Computed values

CdZn4Te5 in I-4, (100) surface, 14.6 Å film; r2SCAN meta-GGA; VBM depth below vacuum: 5.5 eV
calcium cadmium antimonide Ca2CdSb2 in #62, (110) surface, 7.7 Å film; AM05; VBM depth below vacuum: 3.6 eV
PbSnPo2 (10-10) in #166, 8.0 Å film; r2SCAN meta-GGA; VBM depth below vacuum: 4.8 eV
aluminum tungsten oxide Al2WO6 in #162, (11-20) surface, 4.8 Å film; DFT-LDA; VBM depth below vacuum: 7.9 eV
TaMoSe3Te, two-dimensional structure; r2SCAN meta-GGA; VBM depth below vacuum: 5.4 eV
Al5P4Sb in I-4, (100) surface, 8.8 Å film; rev-vdW-DF2; VBM depth below vacuum: 4.9 eV
MgBeSe2 in P3m1, (11-20) surface, 11.6 Å film; DFT (PBEsol); VBM depth below vacuum: 5.8 eV
germanium disulfide (GeS2) in #43, (100) surface, 9.2 Å film; BEEF-vdW; VBM depth below vacuum: 6.0 eV